PBE+D3(BJ) gives a two-dimensional structure of HfZrS3Te [Cm, #8] (number of layers: 1) (remark: doubtful) a density of states within about 0.2 eV of the Fermi level of 0.117 states/eV per atom. DFT-PBEsol gives the (100) surface of Sc3RuC4 [Immm] (6.6 Å film) a density of states within about 0.2 eV of the Fermi level of 0.697 states/eV per atom. rev-vdW-DF2 predicts that a (001)-oriented slab of Ta2NbGe6 (thickness ≈ 14 Å, indexed as {0001} in the underlying hexagonal cell, W substituted for the outermost Ta) has a density of states within about 0.2 eV of the Fermi level of 0.538 states/eV per atom. DFT-PBEsol gives a FeNiSi4(11-20) slab [R-3m, #166] (t_film = 3.8 Å) (remark: doubtful) a density of states within about 0.2 eV of the Fermi level of 0.507 states/eV per atom. DFT (LDA) predicts that ordered In0.5Ga0.5P [R-3m, #166] has a density of states within about 0.2 eV of the Fermi level of 0.557 states/eV per atom and a mean Fermi velocity of 7.049 10⁵ m/s. DFT (LDA) gives a HfSe(11-20) slab [P-6m2, #187] (t_film = 5.2 Å) (remark: doubtful) a density of states within about 0.2 eV of the Fermi level of 0.806 states/eV per atom. DFT (LDA) predicts that the (110) surface of NiCuSe2S2 [P2/m] (5.8 Å film) has a density of states within about 0.2 eV of the Fermi level of 0.600 states/eV per atom. r2SCAN+SOC gives a MnP-type PdSn(001) slab (t_film = 9.4 Å) a density of states within about 0.2 eV of the Fermi level of 0.506 states/eV per atom. WC predicts that a tetragonal Pt2Si(100) slab (t_film = 6.0 Å) has a density of states within about 0.2 eV of the Fermi level of 0.314 states/eV per atom. DFT-PBEsol predicts that a (110)-oriented slab of MgIn (thickness ≈ 9 Å, indexed as {100} in the underlying cubic cell, Ag substituted for the outermost In) has a density of states within about 0.2 eV of the Fermi level of 0.381 states/eV per atom. DFT-PBEsol predicts that a Ca2MgPdZn(100) slab [Imm2, #44] (t_film = 4.4 Å) (remark: doubtful) has a density of states within about 0.2 eV of the Fermi level of 0.538 states/eV per atom. DFT (LDA) gives a rhombohedral Sb(0001) slab (t_film = 7.4 Å) (remark: doubtful) a density of states within about 0.2 eV of the Fermi level of 0.098 states/eV per atom. DFT-PBE gives a MoRuP(10-10) slab [P-62m, #189] (t_film = 15.7 Å) a density of states within about 0.2 eV of the Fermi level of 0.921 states/eV per atom. DFT-PBEsol gives a η-AuSn4(001) slab [Ccce, #68] (t_film = 6.6 Å) a density of states within about 0.2 eV of the Fermi level of 0.385 states/eV per atom. DFT-PBE predicts that a RuNiCu(110) slab [I4mm, #107] (t_film = 5.5 Å) has a density of states within about 0.2 eV of the Fermi level of 1.547 states/eV per atom. r2SCAN+D3(BJ)-ATM gives Ru2B3 [P63/mmc, #194] a density of states within about 0.2 eV of the Fermi level of 0.191 states/eV per atom. DFT-PBEsol predicts that a C16 Al2Cu(101) slab (t_film = 7.6 Å) has a density of states within about 0.2 eV of the Fermi level of 0.375 states/eV per atom. WC gives a body-centered cubic Au(110) slab (t_film = 9.2 Å) a density of states within about 0.2 eV of the Fermi level of 0.309 states/eV per atom. WC gives a hcp Y(0001) slab [P63/mmc, #194] (t_film = 13.9 Å) a density of states within about 0.2 eV of the Fermi level of 2.314 states/eV per atom. DFT-r2SCAN predicts that the (0001) surface of hcp Fe [P63/mmc] (9.6 Å film) (remark: doubtful) has a density of states within about 0.2 eV of the Fermi level of 1.574 states/eV per atom. DFT-PBE gives Al2CS [R-3m, #166] (remark: doubtful) a density of states within about 0.2 eV of the Fermi level of 0.038 states/eV per atom. DFT-PBEsol predicts that a (001)-oriented slab of WMo2Si6 (t_film ≈ 10 Å, surface ∥ parent {100}_tet, Ti replacing the outermost Mo) has a density of states within about 0.2 eV of the Fermi level of 0.568 states/eV per atom and a spin polarisation near the Fermi level of 10.59 %. revPBE predicts that a Cu2As(100) slab [P4/nmm, #129] (t_film = 9.6 Å) has a density of states within about 0.2 eV of the Fermi level of 0.326 states/eV per atom. DFT (LDA) gives an AgAl(10-11) slab [R-3m, #166] (t_film = 5.1 Å) (remark: doubtful) a density of states within about 0.2 eV of the Fermi level of 0.359 states/eV per atom.